Computed values

H substituting for one Al atom at a depth of 5.7 Å in Al-terminated NiAl(100), H sits at the side of the vacancy, whose formation is included; rev-vdW-DF2; Δz of H from the topmost clean-surface atoms (positive outward) -5.76 angstrom; displacement Δr of H from its nominal lattice site 1.14 angstrom; nearest-neighbor H–Ni distance 1.66 angstrom; nearest-neighbor H–Al distance 2.00 angstrom; Bader charge of the hydrogen atom -0.27 e; maximum host-atom displacement 0.10 angstrom